Computed values

Crystal	Case	Theory	Mean distance to the nearest neighbour [Å]	Height between the outermost atoms [Å]	Mean distance from the S site to its 3 nearest neighbours [Å]
ordered W$_{0.5}$Mo$_{0.5}$S$_{2}$	freestanding sheet, on the lattice of WMoSe4	DFT-PBE	2.444	3.048	2.449